DFT results

Sc2Co2Si (Immm), (100) surface, d_slab = 7.5 Å
functional: HISS
density of states within about 0.2 eV of the Fermi level: 0.477 states/eV per atom

Ti2SnN, thin (11-20)-oriented layer, ~8 Å thick, indexed on the ordered crystal's axes, outermost Sn replaced by Ge
functional: vdW-DF-cx
density of states within about 0.2 eV of the Fermi level: 0.607 states/eV per atom
largest spin moment on one atom: 0.013 μB

La8AgCu2 (C2/m), (110) surface, d_slab = 9.9 Å
functional: N12
density of states within about 0.2 eV of the Fermi level: 1.617 states/eV per atom

Ag7Cu2 (C2/m), (100) surface, d_slab = 4.3 Å
functional: r²SCAN
remark: doubtful
density of states within about 0.2 eV of the Fermi level: 0.327 states/eV per atom

PtCu2, thin (001)-oriented layer, thickness of about 11 Å, with substitution of the outermost Cu by Fe
functional: HSEsol
density of states within about 0.2 eV of the Fermi level: 0.305 states/eV per atom
spin polarisation near the Fermi level: -23.59 %
largest spin moment on one atom: 3.720 μB

RhNi3 (I4/mmm), (100) surface, d_slab = 7.1 Å
functional: optB86b-vdW
density of states within about 0.2 eV of the Fermi level: 1.778 states/eV per atom
spin polarisation near the Fermi level: -47.33 %
largest spin moment on one atom: 0.795 μB

CaRuP, thin (100)-oriented layer, ~12 Å thick, indexed on the ordered crystal's axes, outermost Ca replaced by Sr
functional: HSE
density of states within about 0.2 eV of the Fermi level: 0.563 states/eV per atom

Au4Ag5In (C2/m), (100) surface, d_slab = 7.2 Å
functional: WC
remark: doubtful
density of states within about 0.2 eV of the Fermi level: 0.238 states/eV per atom

La3Sb (Pm-3m), (311) surface, d_slab = 8.9 Å
functional: r²SCAN+SOC
density of states within about 0.2 eV of the Fermi level: 1.211 states/eV per atom

Ru2RhAl3 (P-3m1), (10-10) surface, d_slab = 10.9 Å
functional: GGA-PBEsol
density of states within about 0.2 eV of the Fermi level: 0.656 states/eV per atom

CaPt2Ga2 (P4/nmm)
functional: r²SCAN
density of states within about 0.2 eV of the Fermi level: 0.418 states/eV per atom

Ti4VIr3 (I4/mmm), (100) surface, d_slab = 4.3 Å
functional: HSE
remark: doubtful
density of states within about 0.2 eV of the Fermi level: 0.384 states/eV per atom

CuSn2 (Pnma), (100) surface, d_slab = 10.7 Å
functional: GGA-PBEsol
density of states within about 0.2 eV of the Fermi level: 0.428 states/eV per atom

SrMgPd2 (R-3m), (10-10) surface, 7.8 Å film
functional: BEEF-vdW
remark: doubtful
density of states within about 0.2 eV of the Fermi level: 0.529 states/eV per atom

Zr2ZnAl, thin (010)-oriented layer, ≈8-Å-thick layer, indices in the ordered crystal's lattice basis
functional: optPBE-vdW
density of states within about 0.2 eV of the Fermi level: 1.284 states/eV per atom

Y3NiZn2Al3 (P-62m), (10-10) surface, d_slab = 12.0 Å
functional: HSE
remark: doubtful: the k-mesh, or the interpolation on it, may be too coarse
density of states within about 0.2 eV of the Fermi level: 0.500 states/eV per atom

YTi2Co2 (I4/mmm), (100) surface, d_slab = 4.1 Å
functional: HSE
density of states within about 0.2 eV of the Fermi level: 0.462 states/eV per atom

Rh5Pt4 (I4/mmm), (001) surface, d_slab = 7.7 Å
functional: GGA-PBEsol
density of states within about 0.2 eV of the Fermi level: 1.691 states/eV per atom

TaRhAl2 (P4/mmm), (110) surface, d_slab = 12.4 Å
functional: GGA-PBEsol
remark: doubtful
density of states within about 0.2 eV of the Fermi level: 0.486 states/eV per atom

Zr2MoGe2 (P4/mbm), (100) surface, d_slab = 10.2 Å
functional: r²SCAN+SOC
density of states within about 0.2 eV of the Fermi level: 0.790 states/eV per atom

HfTaSe2Te2 (Cm), 2D sheet, 2-layer
functional: HSE03
density of states within about 0.2 eV of the Fermi level: 0.404 states/eV per atom

CaZn (Pm-3m), (110) surface, 20.4 Å film
functional: HSE
density of states within about 0.2 eV of the Fermi level: 0.569 states/eV per atom

NbTi2SnS8 (C2), 2D sheet, 3-layer
functional: HSE06+D3(BJ)
density of states within about 0.2 eV of the Fermi level: 0.260 states/eV per atom

CdSnAsSb (R3m)
functional: GGA-PBEsol
density of states within about 0.2 eV of the Fermi level: 0.082 states/eV per atom
shear modulus (Hill average): 16.88 GPa
Young's modulus (Hill average): 45.03 GPa
elastic constant C11: 79.29 GPa
elastic constant C12: 41.20 GPa
elastic constant C13: 23.92 GPa

Na2IrO4 (C2/m), (001) surface, 10.4 Å film
functional: vdW-DF-cx
density of states within about 0.2 eV of the Fermi level: 0.615 states/eV per atom
spin polarisation near the Fermi level: 89.28 %
largest spin moment on one atom: 0.445 μB

Sc3Ru2NiSn3, (10-10) film, about 13 Å thick (on the ordered crystal's own axes), with Hf for the outermost Sc
functional: HSE
density of states within about 0.2 eV of the Fermi level: 0.457 states/eV per atom

SrMgPd4Sn2 (R-3m), (11-20) surface, d_slab = 4.5 Å
functional: r²SCAN+D3(BJ)-ATM
remark: doubtful
density of states within about 0.2 eV of the Fermi level: 0.466 states/eV per atom

Cs2BiF6 (Fm-3m), (111) surface, 16.1 Å film
functional: r²SCAN
remark: doubtful: the average over energy may be far from the value at the Fermi level itself, and can even change the other way
density of states within about 0.2 eV of the Fermi level: 0.547 states/eV per atom

Rb2TcCl2Br4 (I4/mmm), (101) surface, d_slab = 11.7 Å
functional: r²SCAN
density of states within about 0.2 eV of the Fermi level: 1.475 states/eV per atom

SrPt2Si (P6_222), (11-20) surface, d_slab = 7.2 Å
functional: HSE12s
density of states within about 0.2 eV of the Fermi level: 0.447 states/eV per atom

Pd3Ni (P6_3/mmc), (0001) surface, d_slab = 6.6 Å
functional: DFT-LDA
density of states within about 0.2 eV of the Fermi level: 2.018 states/eV per atom
spin polarisation near the Fermi level: -70.78 %
largest spin moment on one atom: 1.010 μB

BaZrP2 (R-3m)
functional: TM
density of states within about 0.2 eV of the Fermi level: 0.179 states/eV per atom
mean Fermi velocity: 4.972 10⁵ m/s